According to WC, the (001) surface plane of B1 yttrium bismuthide (9.5 Å thick layer) (remark: doubtful: it includes the strain energy of another functional's geometry) has a surface energy γ of 0.60 J m-2.

According to MACE-MPA-0 (machine-learned potential), the (11-20) surface of LiRh (P-6m2) (7.9 Å film) has a surface energy γ of 1.51 J m-2.

At the DFT (r2SCAN) level, the (001) surface plane of pyrite-type platinum dibismuthide (Pa-3) (10.1 Å thick layer) (remark: doubtful: it includes the strain energy of another functional's geometry) shows a surface energy γ of 0.59 J m-2.

According to DFT-PBE, the (010) surface plane of Au-Cu-In compound AuCuIn8 (C222) (6.0 Å thick layer) has a surface energy γ of 0.37 J m-2.

According to DFT-PBE, the (11-20) surface of SrSnSe2 (R-3m) (8.8 Å film) has a surface energy γ of 0.37 J m-2.

According to EAM (force field), the (11-20) surface of hcp Al (P63/mmc) (4.3 Å film) has a surface energy γ of 1.03 J m-2. In experiments on Al (Fm-3m), the mean surface energy is 1.14 J/m² (at 23-32% of melting temperature, possibly oxidized surface, void annealing).

According to DFT-PBEsol, the (10-10) surface plane of 1T-rhodium ditelluride (13.5 Å thick layer) has a surface energy γ of 0.83 J m-2.

At the PET-MAD-S 1.6 (machine-learned potential) level, the (010) surface plane of silver copper tin selenide (AgCuSnSe3) (Cm) (4.1 Å thick layer) shows a surface energy γ of 0.30 J m-2.

At the DFT (LDA) level, the (010) surface plane of iridium nickel silicide (IrNiSi2) (Pmc21) (17.9 Å thick layer) (remark: doubtful: it includes the strain energy of another functional's geometry) shows a surface energy γ of 3.25 J m-2.

According to PET-OMAD-S (machine-learned potential), the (11-20) surface of Be2Cd2HgTe5 (R3m) (8.6 Å film) has a surface energy γ of 0.17 J m-2.

According to DFT (LDA), the (010) surface plane of lanthanum yttrium scandium oxide (LaYSc2O6) (Cm) (5.1 Å thick layer) has a surface energy γ of 1.51 J m-2.

According to PBE+D3(BJ), the (110) surface plane of LiPN2 (I-42d) (4.8 Å thick layer) (remark: doubtful: it includes the strain energy of another functional's geometry) has a surface energy γ of 2.31 J m-2.

According to DFT-PBEsol, the (100) surface plane of zirconium copper silicide (ZrCuSi2) (P4/nmm) (5.5 Å thick layer) has a surface energy γ of 2.15 J m-2.

According to PBE+D3(BJ), the (11-20) surface plane of ordered MgCl1.5Br0.5 (P-6m2) (8.6 Å thick layer) (remark: doubtful: it includes the strain energy of another functional's geometry) has a surface energy γ of 0.13 J m-2.

At the DFT-PBE level, the (110) surface plane of cubic zinc(II) selenide (11.8 Å thick layer) (remark: doubtful: it includes the strain energy of another functional's geometry) shows a surface energy γ of 0.29 J m-2. In the lab, it shows a surface energy of 0.6 J/m² ((110) face, fracture energy, fracture experiments).

According to DFT (LDA), the (100) surface plane of BiCuSeO (P4/nmm) (7.7 Å thick layer) has a surface energy γ of 0.63 J m-2.